First-principles data

| Crystal | Case | Theory | Remark | Result |
|---|---|---|---|---|
| amorphous indium gallium zinc oxide with an atomic ratio of In:Ga:Zn = 5:1:3 | O atom (bonded to 2 In, 1 Ga and 1 Zn; 2.97 Å from the defect) at an O vacancy with one H 3.0 Å away (charge -1; as H on metal; the missing O was bonded to 1 Ga and 2 Zn; the metals nearest to the vacant site are Ga at 1.6 Å, Zn at 1.7 Å, Zn at 2.0 Å, Zn at 3.0 Å and Zn at 3.2 Å) | LAK on r²SCAN geometries | such values missed their lab check; a learned potential made the glass; it may ionize in a larger cell; metals trap two of the electrons, and in HSE06 such forms are almost never as stable as charge +1 | C_Q (e²qQ/h) of ¹⁷O 2.02 MHz |
| amorphous Ga-Zn oxide (Ga:Zn = 2:1) | O atom (bonded to 3 Ga; 3.48 Å from the defect) at an O vacancy holding one H (charge +1; as H on metal; the missing O was bonded to 2 Ga and 1 Zn; nearest metals Ga at 1.6 Å, Zn at 2.4 Å, Ga at 2.4 Å, Ga at 3.1 Å and Ga at 3.1 Å) | r²SCAN | such values missed their lab check; a learned potential made the glass | C_Q (e²qQ/h) of ¹⁷O 5.62 MHz; asymmetry parameter η of the electric field gradient tensor 0.40 |
| amorphous indium gallium zinc oxide with an atomic ratio of In:Ga:Zn = 1:4:1 | O atom (bonded to 2 Ga and 1 Zn; to 2 Ga and 2 Zn without the defect; 2.71 Å from the defect) at an O vacancy holding two H (charge 0; as two H on metals; the missing O was bonded to 1 In, 1 Ga and 2 Zn; nearest metals Zn at 1.9 Å, Zn at 2.0 Å, In at 2.2 Å, Ga at 2.3 Å and Ga at 3.6 Å) | r²SCAN | such values missed their lab check; a learned potential made the glass; includes a lasting rearrangement of the glass | C_Q (e²qQ/h) of ¹⁷O 5.05 MHz; asymmetry parameter η of the electric field gradient tensor 0.59 |
| amorphous indium gallium zinc oxide with an atomic ratio of In:Ga:Zn = 3:1:1 | O atom (bonded to 3 In and 1 Ga; 3.73 Å from the defect) at an O vacancy (charge 0; the missing O was bonded to 2 In, 1 Ga and 1 Zn; nearest metals Ga at 1.4 Å, In at 2.0 Å, In at 2.2 Å, Zn at 2.6 Å and Ga at 3.2 Å) | LAK on r²SCAN geometries | such values missed their lab check; a learned potential made the glass; it may ionize in a larger cell | C_Q (e²qQ/h) of ¹⁷O -1.86 MHz |
| amorphous indium gallium zinc oxide with an atomic ratio of In:Ga:Zn = 1:3:6 | O atom (bonded to 1 Ga and 3 Zn; to 1 Ga and 2 Zn without the defect; 3.26 Å from the defect) at an O vacancy holding two H (charge +2; as one H on metal and a hydroxyl; the missing O was bonded to 4 Zn; nearest metals Zn at 1.8 Å, Zn at 2.1 Å, Zn at 2.7 Å, Zn at 2.9 Å and Ga at 3.5 Å) | r²SCAN | such values missed their lab check; a learned potential made the glass | C_Q (e²qQ/h) of ¹⁷O 2.67 MHz; asymmetry parameter η of the electric field gradient tensor 0.86 |
| amorphous In-Ga-O with In:Ga = 1:2 | O atom (bonded to 1 In and 2 Ga; 3.73 Å from the defect) at an O vacancy (charge 0; the missing O was bonded to 2 In and 2 Ga; nearest metals Ga at 1.5 Å, In at 1.8 Å, In at 2.2 Å, Ga at 2.5 Å and Ga at 3.7 Å) | HSE06 on r²SCAN geometries | such values missed their lab check; a learned potential made the glass | C_Q (e²qQ/h) of ¹⁷O 5.49 MHz |
| amorphous Ga-Zn-O with Ga:Zn = 1:1 | O atom (bonded to 2 Ga and 2 Zn; 3.06 Å from the defect) at an O vacancy (charge +2; the missing O was bonded to 2 Ga and 1 Zn; nearest metals Zn at 1.5 Å, Ga at 2.1 Å, Ga at 2.9 Å, Zn at 3.1 Å and Ga at 3.3 Å) | HSE06 on r²SCAN geometries | such values missed their lab check; a learned potential made the glass; includes a lasting rearrangement of the glass | C_Q (e²qQ/h) of ¹⁷O 2.22 MHz |
| a-In2O3 | O atom (bonded to 4 In at 2.13 to 2.19 Å), undefected host, quenched structure no. 5 | r²SCAN with semicore states | such values missed their lab check; a learned potential made the glass | C_Q (e²qQ/h) of ¹⁷O -0.82 MHz |
| amorphous indium gallium zinc oxide with an atomic ratio of In:Ga:Zn = 1:1:2 | O atom (bonded to 2 In and 2 Zn; to 1 In and 3 Zn without the defect; 3.24 Å from the defect) at an O vacancy with one H 3.7 Å away (charge -1; as H on metal; the missing O was bonded to 2 Ga and 1 Zn; the metals nearest to the vacant site are Zn at 1.4 Å, In at 1.9 Å, Zn at 2.3 Å, Ga at 3.0 Å and Zn at 3.3 Å) | r²SCAN | such values missed their lab check; a learned potential made the glass; metals trap two of the electrons, and in HSE06 such forms are almost never as stable as charge +1 | C_Q (e²qQ/h) of ¹⁷O 4.13 MHz; asymmetry parameter η of the electric field gradient tensor 0.41 |
| amorphous Ga-Zn-O with Ga:Zn = 1:5 | O atom (bonded to 3 Zn; to 4 Zn without the defect; 1.65 Å from the defect) at interstitial H (charge +1; as a hydroxyl; nearest metals Zn at 2.4 Å, Zn at 2.5 Å, Zn at 2.5 Å, Zn at 2.6 Å and Zn at 2.6 Å) | HSE06 on r²SCAN geometries | such values missed their lab check; a learned potential made the glass | C_Q (e²qQ/h) of ¹⁷O 3.81 MHz |
| amorphous In-Zn-O with In:Zn = 5:1 | O atom (bonded to 4 In; 3.11 Å from the defect) at interstitial H (charge -1; as a hydroxyl; nearest metals In at 2.5 Å, In at 2.5 Å, In at 2.6 Å, In at 2.9 Å and In at 2.9 Å) | HSE06 on r²SCAN geometries | such values missed their lab check; a learned potential made the glass; the structure isn't a minimum in HSE06; it may ionize in a larger cell; metals trap two of the electrons, and in HSE06 such forms are almost never as stable as charge +1; includes a lasting rearrangement of the glass | C_Q (e²qQ/h) of ¹⁷O 2.63 MHz |
| amorphous In-Zn-O with In:Zn = 1:5 | O atom (bonded to 1 In and 2 Zn; to 1 In and 3 Zn without the defect; 3.05 Å from the defect) at an O vacancy holding one H (charge +1; as H on metal; the missing O was bonded to 1 In and 3 Zn; nearest metals In at 2.0 Å, Zn at 2.1 Å, Zn at 2.3 Å, Zn at 3.1 Å and Zn at 3.2 Å) | r²SCAN | such values missed their lab check; a learned potential made the glass | C_Q (e²qQ/h) of ¹⁷O 5.11 MHz; asymmetry parameter η of the electric field gradient tensor 0.07 |
| amorphous In-Ga-O with In:Ga = 1:5 | O atom (bonded to 1 In and 2 Ga at 1.81 to 2.10 Å), undefected host, quenched structure no. 6 | r²SCAN with semicore states | such values missed their lab check; a learned potential made the glass | C_Q (e²qQ/h) of ¹⁷O 5.01 MHz |
| amorphous In-Ga-Zn oxide (In:Ga:Zn = 10:1:1) | O atom (bonded to 4 In; 3.34 Å from the defect) at an O vacancy holding one H (charge +1; as H on metal; the missing O was bonded to 3 In and 1 Ga; nearest metals Ga at 1.9 Å, In at 2.3 Å, In at 2.5 Å, In at 2.8 Å and In at 3.5 Å) | HSE06 on r²SCAN geometries | such values missed their lab check; a learned potential made the glass | C_Q (e²qQ/h) of ¹⁷O 3.75 MHz |
| amorphous In-Ga-O with In:Ga = 1:1 | O atom (bonded to 1 In and 2 Ga; 2.06 Å from the defect) at an O vacancy (charge +2; the missing O was bonded to 1 In and 2 Ga; nearest metals Ga at 1.8 Å, In at 1.9 Å, Ga at 2.9 Å, Ga at 3.2 Å and In at 3.7 Å) | r²SCAN | such values missed their lab check; a learned potential made the glass | C_Q (e²qQ/h) of ¹⁷O 6.18 MHz; asymmetry parameter η of the electric field gradient tensor 0.64 |
| amorphous indium gallium zinc oxide with an atomic ratio of In:Ga:Zn = 4:1:1 | O atom (bonded to 3 In and 1 Ga; 2.86 Å from the defect) at an O vacancy with one H 4.1 Å away (charge -1; as H on metal; the missing O was bonded to 3 In and 1 Ga; the metals nearest to the vacant site are In at 1.6 Å, In at 1.7 Å, In at 2.5 Å, In at 3.3 Å and In at 3.4 Å) | HSE06 on r²SCAN geometries | such values missed their lab check; a learned potential made the glass; it may ionize in a larger cell; metals trap two of the electrons, and in HSE06 such forms are almost never as stable as charge +1 | C_Q (e²qQ/h) of ¹⁷O 2.49 MHz |